DFT results

Mn2IrS6 in P-1; r2SCAN+rVV10; modulus of elasticity in shear: 24.5 GPa; E: 61.6 GPa; Poisson ratio: 0.26; density ρ: 4.91 g/cm^3; incompressibility K: 32.1 GPa; universal anisotropy: 6.3
SrCaZnP2 (strontium calcium zinc phosphide) in Cmc2_1, #36; r2SCAN; modulus of elasticity in shear: 36.1 GPa; E: 88.8 GPa; Poisson ratio: 0.23; density ρ: 3.63 g/cm^3; incompressibility K: 52.7 GPa; universal anisotropy: 0.66
MgCo3MnO8 (magnesium cobalt manganese oxide) in C2, #5; r2SCAN+U; modulus of elasticity in shear: 67.0 GPa; E: 169 GPa; Poisson ratio: 0.26; density ρ: 4.80 g/cm^3; incompressibility K: 100 GPa; universal anisotropy: 3.3
YAg4Ga2 in Cmmm; r2SCAN; modulus of elasticity in shear: 22.3 GPa; E: 61.8 GPa; Poisson ratio: 0.39; density ρ: 8.27 g/cm^3; incompressibility K: 91.8 GPa; universal anisotropy: 3.4
Rb2CrCl5·H2O in Pnma, #62; r2SCAN+U; modulus of elasticity in shear: 7.1 GPa; E: 18.2 GPa; Poisson ratio: 0.28; density ρ: 2.81 g/cm^3; incompressibility K: 12.3 GPa; universal anisotropy: 2.7
Pd3Tl2Se2 in R-3m; r2SCAN; modulus of elasticity in shear: 18.3 GPa; E: 49.4 GPa; Poisson ratio: 0.35; density ρ: 9.88 g/cm^3; incompressibility K: 52.6 GPa; universal anisotropy: 0.36
RbLiO (rubidium lithium oxide) in Pnma, #62; r2SCAN; modulus of elasticity in shear: 13.3 GPa; E: 35.4 GPa; Poisson ratio: 0.33; density ρ: 3.56 g/cm^3; incompressibility K: 33.1 GPa; universal anisotropy: 5.6
Sr2RhAl intermetallic in R3m, #160; r2SCAN+rVV10; modulus of elasticity in shear: 9.2 GPa; E: 25.0 GPa; Poisson ratio: 0.36; density ρ: 3.87 g/cm^3; incompressibility K: 26.6 GPa; universal anisotropy: 2.5
LaFe4Al8 intermetallic in I4/mmm, #139; r2SCAN; modulus of elasticity in shear: 79.7 GPa; E: 192 GPa; Poisson ratio: 0.20; density ρ: 4.83 g/cm^3; incompressibility K: 107 GPa; universal anisotropy: 0.38
LaInWO6 in P-31c; r2SCAN; modulus of elasticity in shear: 48.0 GPa; E: 129 GPa; Poisson ratio: 0.34; density ρ: 6.89 g/cm^3; incompressibility K: 125 GPa; universal anisotropy: 0.85
Bi2Cu2ZrO4S2 in I4/mmm; r2SCAN; modulus of elasticity in shear: 53.8 GPa; E: 141 GPa; Poisson ratio: 0.31; density ρ: 7.94 g/cm^3; incompressibility K: 119 GPa; universal anisotropy: 0.69
AlSbO3 in P212121; r2SCAN+rVV10; modulus of elasticity in shear: 23.0 GPa; E: 56.8 GPa; Poisson ratio: 0.23; density ρ: 4.32 g/cm^3; incompressibility K: 29.7 GPa; universal anisotropy: 1.7
lithium orthoplumbate in Cmcm, #63; r2SCAN; modulus of elasticity in shear: 41.0 GPa; E: 104 GPa; Poisson ratio: 0.26; density ρ: 5.08 g/cm^3; incompressibility K: 70.7 GPa; universal anisotropy: 0.26; vs experiment: density = 4.98 g/cm³ (orthorhombic)
Y2HfZrN4 in P2/m; r2SCAN; modulus of elasticity in shear: 160 GPa; E: 386 GPa; Poisson ratio: 0.21; density ρ: 8.03 g/cm^3; incompressibility K: 220 GPa; universal anisotropy: 0.05
RuSeS in Fdd2, #43; r2SCAN; modulus of elasticity in shear: 99.8 GPa; E: 245 GPa; Poisson ratio: 0.23; density ρ: 6.94 g/cm^3; incompressibility K: 150 GPa; universal anisotropy: 0.49
TaPd5Al4 intermetallic in P4/mmm, #123; r2SCAN; modulus of elasticity in shear: 60.2 GPa; E: 163 GPa; Poisson ratio: 0.35; density ρ: 9.37 g/cm^3; incompressibility K: 183 GPa; universal anisotropy: 1.9
ScHfP2 in R-3m; r2SCAN; modulus of elasticity in shear: 82.4 GPa; E: 203 GPa; Poisson ratio: 0.23; density ρ: 6.50 g/cm^3; incompressibility K: 125 GPa; universal anisotropy: 0.63
Sc2Mg3Al3 intermetallic in Pm, #6; r2SCAN; modulus of elasticity in shear: 33.0 GPa; E: 84.7 GPa; Poisson ratio: 0.28; density ρ: 2.59 g/cm^3; incompressibility K: 65.4 GPa; universal anisotropy: 1.6
La3Rh4Si4 in Immm; r2SCAN; modulus of elasticity in shear: 51.7 GPa; E: 137 GPa; Poisson ratio: 0.32; density ρ: 7.25 g/cm^3; incompressibility K: 127 GPa; universal anisotropy: 0.15
Rh7Pt intermetallic in Fm-3m, #225; r2SCAN; modulus of elasticity in shear: 153 GPa; E: 389 GPa; Poisson ratio: 0.27; density ρ: 13.7 g/cm^3; incompressibility K: 282 GPa; universal anisotropy: 0.25
BaMg5Au2 in Immm; r2SCAN; modulus of elasticity in shear: 20.1 GPa; E: 52.2 GPa; Poisson ratio: 0.30; density ρ: 5.46 g/cm^3; incompressibility K: 43.0 GPa; universal anisotropy: 0.47
ZrVB4 in P6/mmm; r2SCAN; modulus of elasticity in shear: 238 GPa; E: 550 GPa; Poisson ratio: 0.15; density ρ: 5.71 g/cm^3; incompressibility K: 262 GPa; universal anisotropy: 0.12
C12H10N2S2 in P2_1, #4; r2SCAN+rVV10; modulus of elasticity in shear: 5.3 GPa; E: 13.8 GPa; Poisson ratio: 0.29; density ρ: 1.46 g/cm^3; incompressibility K: 10.7 GPa; universal anisotropy: 2.6
Cr3TaS8 in R-3m; r2SCAN; modulus of elasticity in shear: 25.7 GPa; E: 66.1 GPa; Poisson ratio: 0.29; density ρ: 4.34 g/cm^3; incompressibility K: 51.2 GPa; universal anisotropy: 0.18